Simulation summary

Crystal & Symmetry & Functional & Result \\
\hline
CaRh2Ga2B & P4/mmm, no. 123 & DFT (r2SCAN) & real permittivity ε′ at 633 nm 0.70; imaginary part of the dielectric function at 633 nm 11 \\
Y5Au2Te2 & Cmce, no. 64 & r2SCAN+rVV10 & number of electrons in occupied 4d states per Y atom 2.1; occupied Y 4d band centre relative to E_F -2.22 eV; number of electrons in occupied 5d states per Au atom 9.4; occupied Au 5d band centre relative to E_F -5.09 eV; number of electrons in occupied 5s states per Te atom 1.7; occupied Te 5s band centre relative to E_F -12.38 eV \\
KTeS3 & P-1 & r2SCAN+rVV10 & electron effective mass m* 0.49 m0 \\
BaSr2PbS4 & Imma, no. 74 & r2SCAN+rVV10 & E_above_hull 24 meV per atom; E_coh 4.70 eV atom⁻¹; mass density 4.74 g cm⁻³; spin-orbit-corrected formation energy per atom -1.975 eV atom⁻¹ \\
Ti2TaSb & Ama2 & DFT (r2SCAN) & average Bader volume per Ti atom 12.4 Å^3; average Bader volume per Ta atom 20.8 Å^3; average Bader volume per Sb atom 26.2 Å^3 \\
CaMn2I6 & P-31m, no. 162 & r2SCAN+U+rVV10 & energy separation to the next valence band of the same spin 0.00 eV \\
Rb2NpS4 & I4/mmm, no. 139 & r2SCAN+rVV10 & ab-plane effective electron mass 3.4 m0 \\
Ba6TeSe3S2 & C2/m, no. 12 & r2SCAN+rVV10 & elastic shear modulus 23.3 GPa; modulus of elasticity in tension 58.7 GPa; Poisson's ratio 0.26; mass density 4.80 g cm⁻³; bulk modulus (K) 40.3 GPa; universal anisotropy index A^U 1.1 \\
Ca2Rh3Al & R-3m & DFT (r2SCAN) & R(450 nm) 56 %; R(550 nm) 62 %; R(633 nm) 62 %; R(650 nm) 61 % \\
K5CuTeS2 & P4/mmm, no. 123 & r2SCAN+rVV10 & heat of formation -1.04 eV atom⁻¹ \\
Mn2NiRhN & P4/mmm & DFT (r2SCAN) & Ni–N nearest-neighbor distance 1.88 Å; Mn–N nearest-neighbor distance 1.96 Å; Mn–Rh nearest-neighbor distance 2.71 Å \\
LiAg2Al & Fm-3m, no. 225 & DFT (r2SCAN) & average net Bader charge per Li atom 0.85 e; average net Bader charge per Ag atom -0.96 e; average net Bader charge per Al atom 1.07 e \\